With r2SCAN+rVV10, we obtain for a Si atom (in Cl2HO3Si; bonded to O and 2 Cl, and to O of the surface) of the adsorbed product of the step O-SiHCl2* + O3 → O-SiCl2(OOOH)* (earlier: SiHCl3 binds at O-H and loses Cl as HCl) on α-cristobalite SiO2(101) with 4.9 single silanols per nm² (coverage 0.61 per nm²) (remark: the product may have lower forms) a Si–O bond length of 1.65 Å, a minimum bond distance r_min(Si–Cl) of 2.01 Å, a longest Si–Cl bond length of 2.03 Å, a distance from adsorbate Si to the bonded surface O atom of 1.61 Å and a height above the topmost non-hydrogen atom of the adsorbate-free surface of 1.6 Å.